Computed values

HgCuAgGeS<sub>4</sub> in #82 by r²SCAN+rVV10 → bulk modulus 73 GPa